Simulation summary

According to DFT-r2SCAN, tetragonal WO3 (space group P-421m) has an energy relative to the P4/ncc phase of -0.990 meV per atom.

At the PW91 level, cubic WSe3 (space group Pm-3m) (remark: doubtful: it includes the strain energy of another functional's geometry) shows an energy relative to the P4/ncc phase of 321.1 meV per atom.